| crystal | system | functional | remark | result |
|---|---|---|---|---|
| interstitial F in a non-crystalline In-Ga-Zn mixed oxide (In:Ga:Zn = 3:2:1 by moles of metal) | site where it relaxes to a fluoride ion in charge state -1, F coordinated to two In atoms at 2.15 and 2.27 Å, E$_{F}$ at the CBM, relative to ½F$_{2}$ | HISS | a learned potential made the glass; not checked against measurements; one site in one model | formation energy at charge -1 -3.83 eV |
| SiHN(C(CH$_{3}$)(NCH(CH$_{3}$)$_{2}$))(CH(CH$_{3}$)$_{2}$) adsorbed on the (100) surface of CoSi terminated by both Co and Si | - | r²SCAN+rVV10//rev-vdW-DF2 | the same calculation in rev-vdW-DF2 missed its lab check; the slab's lower magnetic state isn't used | formation energy referenced to gas-phase CH$_{4}$, NH$_{3}$, SiH$_{4}$ and H$_{2}$ 5.05 eV |
| SiCl adsorbed on Ni/Si-terminated NiSi(111) precovered with 3.5 Cl per nm² | 1.16 nm² cell | r²SCAN+rVV10//rev-vdW-DF2 | the same calculation in rev-vdW-DF2 missed its lab check on clean surfaces | ΔE$_{f}$ (vs. SiH$_{4}$(g), HCl(g), H$_{2}$(g)) -1.73 eV; adsorption energy penalty vs. the clean surface (positive = weaker binding) 0.33 eV |
| oxygen interstitial defect in a-Ga-Zn-O, Ga/Zn = 2/1 | site forming a peroxide O–O dimer in charge state 0, first O bound to Ga (2.04, 2.21 Å), second to Zn (1.94 Å) and Ga (2.03 Å), Fermi energy at the conduction band edge, with respect to ½O$_{2}$ | HISS | a learned potential made the glass; not checked against measurements, and a related check on crystals missed; a single hole may be bound too weakly; one site in one model | formation energy at charge -1 -0.58 eV |
| adsorbed cyclo[C(CH$_{2}$CH$_{3}$)(Si)CHCHCHCH] on the Ru/Si-terminated CsCl-type RuSi(110) surface | - | optB88-vdW//rev-vdW-DF2 | the same calculation in rev-vdW-DF2 missed its lab check | ΔE$_{f}$ (vs. CH$_{4}$(g), SiH$_{4}$(g), H$_{2}$(g)) 6.08 eV |
| substitutional N at the O site in a-InGaZnO with In:Ga:Zn = 2:1:1 | O site originally coordinated by Zn (1.98 Å) and three In (2.07, 2.15, 2.28 Å), E$_{F}$ at the CBM, referenced to ½N$_{2}$ and ½O$_{2}$ | HISS | a learned potential made the glass; not checked against measurements, and a related check on crystals missed; a single hole may be bound too weakly; one site in one model | formation energy at charge 0 5.38 eV |
| RhO(EtCp) adsorbed on Rh(111) | - | optB88-vdW//rev-vdW-DF2 | the same calculation in rev-vdW-DF2 missed its lab check | formation energy w.r.t. Rh(s) + CH$_{4}$(g) + H$_{2}$O(g) + H$_{2}$(g) 6.28 eV |
| F on O's site in amorphous In-Ga oxide (In:Ga = 1:2) | at an O site originally bonded to Ga at 1.84 Å, In at 2.11 Å, In at 2.19 Å, Fermi level at the conduction band minimum, against ½F2 and ½O2 | DD-PBE0 | a learned potential made the glass; not checked against measurements; one site in one model | formation energy at charge +1 0.10 eV; formation energy at charge -1 -0.26 eV |
| amorphous In$_{2}$O$_{3}$ with one O atom replaced by N | replacing O that was bonded to In at 2.06, 2.13, 2.21 and 2.44 Å, Fermi energy at the conduction band edge, with respect to ½N$_{2}$ and ½O$_{2}$ | DD-PBE0 | a learned potential made the glass; not checked against measurements, and a related check on crystals missed; one site in one model | formation energy at charge +1 5.23 eV; formation energy at charge -1 3.99 eV |
| interstitial O in amorphous Ga-Zn oxide (Ga:Zn = 1:2) | at a site where it rests at charge 0 as a peroxide ion, with O bonded to Ga at 1.90 Å, Zn at 2.08 Å, and O bonded to Zn at 1.92 Å, Zn at 1.98 Å, Fermi level at the conduction band minimum, against ½O2 | HSE06 (relaxed in HSE06) | a learned potential made the glass; not checked against measurements, and a related check on crystals missed; one site in one model | formation energy at charge 0 0.40 eV; formation energy at charge -2 -1.74 eV |
| V_O near the Al$_{2}$O$_{3}$/Al$_{0.25}$Ga$_{0.75}$N(0001) interface | 3.6 Å into amorphous Al$_{2}$O$_{3}$ from interface 1 (Ga face, (0001), of Al$_{0.25}$Ga$_{0.75}$N), site bonded to 3 Al, E$_{F}$ at the Al$_{0.25}$Ga$_{0.75}$N VBM, relative to O$_{2}$ molecules | DFT-r2SCAN | one site in one model; includes a wider rearrangement of the stack; not converged with the cell's size; a lower structure may be missing; not checked against measurements | formation energy of the defect with charge q = +2 1.57 eV |
| fluorine interstitial defect in a-In-Ga-O, In/Ga = 1/1 | fluoride site at q = -1, bond lengths F–In 2.17 and 2.62 Å, F–Ga 2.24 Å, E$_{F}$ at the CBM, referenced to ½F$_{2}$ | DFT-r2SCAN | a learned potential made the glass; not checked against measurements; one site in one model; includes a lasting rearrangement of the glass | formation energy at charge -1 -2.95 eV |
| MoN(CO) on Mo(110) | - | r²SCAN+rVV10//rev-vdW-DF2 | the same calculation in rev-vdW-DF2 missed its lab check | E$_{form}$ (ref. Mo(s), CH$_{4}$(g), H$_{2}$O(g), NH$_{3}$(g), H$_{2}$(g)) 0.49 eV |
| F-doped amorphous In-Zn-O (one F_O, In:Zn = 1:5) | replacing O that was bonded to Zn at 1.95, 1.96, 1.96 and 2.01 Å, Fermi energy at the conduction band edge, with respect to ½F$_{2}$ and ½O$_{2}$ | DFT-r2SCAN | a learned potential made the glass; not checked against measurements; one site in one model; in a larger cell the conduction band may take its electrons; includes a lasting rearrangement of the glass | formation energy at charge -1 1.86 eV |
| Sc(cyclo[CCHCHCHCH]) adsorbed on Al/Sc-terminated Al3Sc(111) precovered with 10.3 N per nm² | surface cell area 1.16 nm² | r²SCAN+rVV10//rev-vdW-DF2 | the same calculation in rev-vdW-DF2 missed its lab check on clean surfaces; the surface itself rearranges; the layer rearranges into a higher form than its reference, and a lower one may exist; may include a further rebuilding of the surface | formation energy w.r.t. Sc(s) + CH$_{4}$(g) + H$_{2}$(g) 2.91 eV; adsorption energy penalty vs. the clean surface (positive = weaker binding) -1.80 eV |
| CH$_{3}$C(C)CH$_{2}$ adsorbed on the (100) facet of RuAl with Al as the terminating layer | - | optB88-vdW//rev-vdW-DF2 | the same calculation in rev-vdW-DF2 missed its lab check | reaction energy of formation from gaseous CH$_{4}$ and gaseous H$_{2}$ 3.95 eV |
| AlH3F adsorbed on W(110) | - | r²SCAN+rVV10//rev-vdW-DF2 | the same calculation in rev-vdW-DF2 missed its lab check | formation energy w.r.t. Al(s) + HF(g) + H$_{2}$(g) -4.74 eV |
| Al(Me-amd)I adsorbed on Al/Ni-terminated NiAl(110) | Me-amd: N,N'-dimethylacetamidinate | r²SCAN+rVV10//rev-vdW-DF2 | the same calculation in rev-vdW-DF2 missed its lab check | E$_{form}$ (ref. Al(s), CH$_{4}$(g), NH$_{3}$(g), HI(g), H$_{2}$(g)) 1.04 eV |
| CH$_{2}$C(CH$_{2}$)CO on Ru(0001) | - | r²SCAN+rVV10//rev-vdW-DF2 | the same calculation in rev-vdW-DF2 missed its lab check | ΔE$_{f}$ (vs. CH$_{4}$(g), H$_{2}$O(g), H$_{2}$(g)) 3.69 eV |
| self-trapped holes (a peroxide at charge +2) in amorphous InGaZnO4 (cooled at 3 K/ps) | on atoms within a few Å of an O site at the top of the valence band, originally bonded to Zn at 1.86 Å, In at 2.03 Å, In at 2.10 Å, Fermi level at the conduction band minimum, against the perfect film | HSE06 (relaxed in HSE06) | a learned potential made the glass; not checked against measurements, and a related check on crystals missed; one site in one model | formation energy at charge +2 2.89 eV; formation energy at charge +1 2.00 eV |
| interstitial O in a non-crystalline In-Ga-Zn mixed oxide (In:Ga:Zn = 2:3:1 by moles of metal) | at a site where it rests at charge 0 as a peroxide ion, with O bonded to Ga at 1.93 Å, In at 2.18 Å, In at 2.41 Å, and O bonded to Ga at 2.04 Å, Ga at 2.25 Å, Fermi level at the conduction band minimum, against ½O2 | DFT-r2SCAN | a learned potential made the glass; not checked against measurements, and a related check on crystals missed; one site in one model | formation energy at charge 0 0.85 eV; formation energy at charge -2 -1.27 eV |
| CH$_{2}$CC adsorbed on the (110) facet of Al$_{3}$Ti with Al as the terminating layer | - | optB88-vdW//rev-vdW-DF2 | the same calculation in rev-vdW-DF2 missed its lab check | reaction energy of formation from gaseous CH$_{4}$ and gaseous H$_{2}$ 3.87 eV |
| substitutional F at the O site in a-InGaZnO with In:Ga:Zn = 1:3:2 | nearest neighbors of the original O atom: Ga (1.84 Å), Zn (1.98 Å), Ga (2.01 Å), Zn (2.16 Å), E$_{F}$ = E$_{C}$, vs. ½F$_{2}$ and ½O$_{2}$ | DD-PBE0 | a learned potential made the glass; not checked against measurements; one site in one model | formation energy at charge +1 0.33 eV; formation energy at charge -1 0.49 eV |
| atomic N on Ir(111) | - | r²SCAN+rVV10//rev-vdW-DF2 | the same calculation in rev-vdW-DF2 missed its lab check | reaction energy of formation from gaseous NH$_{3}$ and gaseous H$_{2}$ 0.52 eV |
| interstitial O in amorphous In-Ga-Zn oxide (In:Ga:Zn = 1:3:6) | at a site where it rests at charge 0 as a peroxide ion, with O bonded to Ga at 1.92 Å, Zn at 2.23 Å, and O bonded to Ga at 1.92 Å, Ga at 1.94 Å, Fermi level at the conduction band minimum, against ½O2 | HSE06 (relaxed in HSE06) | a learned potential made the glass; not checked against measurements, and a related check on crystals missed; one site in one model; a lower form of another sort isn't counted | formation energy at charge -1 0.41 eV |
| SiCl$_{2}$CH$_{3}$ adsorbed on the (111) facet of CoSi$_{2}$ with Si as the terminating layer | - | optB88-vdW//rev-vdW-DF2 | the same calculation in rev-vdW-DF2 missed its lab check | formation energy referenced to gas-phase CH$_{4}$, SiH$_{4}$, HCl and H$_{2}$ -2.53 eV |
| interstitial F in a non-crystalline In-Ga-Zn mixed oxide (In:Ga:Zn = 2:1:2 by moles of metal) | fluoride site at q = -1, bond lengths F–Zn 2.06 and 2.14 Å, F–In 2.10 Å, E$_{F}$ at the CBM, referenced to ½F$_{2}$ | DFT-r2SCAN | a learned potential made the glass; not checked against measurements; one site in one model; includes a lasting rearrangement of the glass | formation energy at charge -1 -2.84 eV |
| Ta(NH$_{3}$)I$_{5}$* on the N-terminated ε-TaN(10$\bar{1}$1) surface | - | r²SCAN+rVV10//rev-vdW-DF2 | the same calculation in rev-vdW-DF2 missed its lab check; some starts fell apart, so it may be short-lived | formation energy w.r.t. Ta(s) + HI(g) + NH$_{3}$(g) + H$_{2}$(g) -8.87 eV |
| Ti(cyclo[CCHCHCHCH])Cp adsorbed on Si-terminated C54-TiSi2(111) | - | rev-vdW-DF2 | this method missed its lab check | formation energy w.r.t. Ti(s) + CH$_{4}$(g) + H$_{2}$(g) 8.81 eV |
| CH$_{3}$CHCH on the Al/Ir-terminated (110) surface of IrAl | - | optB88-vdW//rev-vdW-DF2 | the same calculation in rev-vdW-DF2 missed its lab check | reaction energy of formation from gaseous CH$_{4}$ and gaseous H$_{2}$ 2.22 eV |
| interface-adjacent O vacancy in the Al$_{2}$O$_{3}$/4H-SiC(0001) heterostructure | 5.9 Å into the amorphous Al2O3 from interface 1, the Si face, (0001), of 4H-SiC against Al2O3, at a site bonded to 3 Al, Fermi level at the VBM of 4H-SiC, against O2 molecules | HISS | one site in one model; includes a wider rearrangement of the stack; not converged with the cell's size; not checked against measurements | formation energy of the defect with charge q = +1 4.08 eV; formation energy of the defect with charge q = 0 5.90 eV |
| V_O defect in the interface region of a-HfO$_{2}$ on a-InGa$_{3}$Zn$_{2}$O$_{8}$ | at a depth of 6.3 Å in amorphous InGa$_{3}$Zn$_{2}$O$_{8}$ from interface 2, with 3 Ga and 1 Zn nearest neighbors, E$_{F}$ = E$_{VBM}$ of a-InGa$_{3}$Zn$_{2}$O$_{8}$, relative to molecular O$_{2}$ | HISS | one site in one model; a nearby site is lower; a lower state of another sort isn't counted; a lower structure may be missing; not checked against measurements | formation energy of the defect with charge q = +2 -1.72 eV |